Calculated properties

| Crystal | System | Theory | Remark | Transition-state destabilisation relative to the clean surface, both energies referenced to the gas (positive = less stable) [eV] |
|---|---|---|---|---|
| the reaction CH3OH* → CH2OH* + H* on Rh(211) precovered with 1.7 (EtCp) per nm² | 1.78 nm² cell | RPBE//rev-vdW-DF2 | the clean surface's cell may differ in width | 0.23 |
| surface reaction WO2Cl2* → WO2Cl* + Cl* on silicon-terminated tetragonal WSi2(112) precovered with 4.0 N(CH3)2/nm² | 1.24 nm² cell | rev-vdW-DF2 | this method missed its lab check on clean surfaces' barriers; the saddle has no imaginary mode on a rigid slab; the surface itself rearranges; the layer rearranges into a higher form than its reference, and a lower one may exist | 1.49 |
| the reaction IrCp(CO)2* + O* → IrCp(CO)* + CO2* on Ir(111) precovered with 5.0 O per nm² | 1.61 nm² cell | optB88-vdW//rev-vdW-DF2 | the same calculation in rev-vdW-DF2 missed its lab check on clean surfaces' barriers; the clean surface's cell may differ in width; the clean surface's value is doubtful; it binds differently on the clean surface | 1.86 |
| Ru(0001) surface step CH3OH(a) → CH2OH(a) + H(a) (1.9 MeCp/nm² preadsorbed) | 1.59 nm² cell | rev-vdW-DF2 | this method missed its lab check on clean surfaces' barriers; the clean surface's cell may differ in width | 0.15 |
| elementary step Si3H8(ads) + Br(ads) → SiH3SiH2SiH2(ads) + HBr(ads) on tetragonal MoSi2(112) (Si termination) precovered with 6.5 Br nm⁻² | 1.24 nm² cell | optB88-vdW//rev-vdW-DF2 | the same calculation in rev-vdW-DF2 missed its lab check on clean surfaces' barriers; the layer has a lower arrangement that the search missed; the barrier may be too high, as the path starts above the reactants' lowest state; the surface itself rearranges; the layer rearranges into a higher form than its reference, and a lower one may exist | 1.74 |
| reaction Ni(CH2CHCH2)(Cp)* → Ni(CH2CHCH)(Cp)* + H* on Al/Ni-terminated NiAl(110) precovered with 12.8 Al per nm² | 0.94 nm² cell | optB88-vdW//rev-vdW-DF2 | the same calculation in rev-vdW-DF2 missed its lab check on clean surfaces' barriers; the surface itself rearranges; the clean surface was searched harder than the layer; it binds differently on the clean surface | -1.47 |
| surface reaction SiH2Cl2* → SiH2Cl* + Cl* on silicon-terminated TaSi2(10-12) precovered with 7.9 CH3O/nm² | 1.53 nm² cell | r2SCAN+rVV10//rev-vdW-DF2 | the same calculation in rev-vdW-DF2 missed its lab check on clean surfaces' barriers; the layer has a lower arrangement that the search missed; the saddle has no imaginary mode on a rigid slab; the surface itself rearranges; counts from the reactant's rearranged layer; the top may be too high, as its layer is in a higher form than the reactant's; the search may have missed a lower arrangement of the layer; may include a further rebuilding of the surface; a lower path, on which other bonds change too, may exist; the barrier may be too low, as DFT didn't follow the whole path; it binds differently on the clean surface | 1.25 |
| (CH3)3CNH2* dissociation into (CH3)3CNH* + H* on the Mo(110) surface at an acac coverage of 2.3 nm⁻² | 1.75 nm² cell, acac: acetylacetonate | rev-vdW-DF2 | this method missed its lab check on clean surfaces' barriers; the layer has a lower arrangement that the search missed; the barrier may be too high, as the path starts above the reactants' lowest state; the clean surface's cell may differ in width | 0.82 |
| the reaction Si3H8* → SiH3SiH2SiH2* + H* on Co/Si-terminated CoSi(100) precovered with 1.9 (EtCp) per nm² | 1.56 nm² cell | optB88-vdW//rev-vdW-DF2 | the same calculation in rev-vdW-DF2 missed its lab check on clean surfaces' barriers; the barrier may be too low, as DFT didn't follow the whole path; the clean surface's cell may differ in width; the clean surface's value is doubtful | 0.77 |
| bond scission in SiH3N(CH3)2* to give N(CH3)2* and SiH3* on Si-terminated NbSi2(10-12) with a pre-existing Cl adlayer of 9.1 atoms per nm² | 1.53 nm² cell | rev-vdW-DF2 | this method missed its lab check on clean surfaces' barriers; the layer has a lower arrangement that the search missed; the surface itself rearranges; the layer rearranges into a higher form than its reference, and a lower one may exist; the search may have missed a lower arrangement of the layer; may include a further rebuilding of the surface; it binds differently on the clean surface | 2.08 |
| reaction TiCpCl3* → TiCpCl2* + Cl* on Al-terminated γ-TiAl(110) precovered with 6.6 H per nm² | 1.37 nm² cell | rev-vdW-DF2 | this method missed its lab check on clean surfaces' barriers; counts from the reactant's rearranged layer; the top may be too high, as its layer is in a higher form than the reactant's; it binds differently on the clean surface; the clean surface's value is doubtful | -0.88 |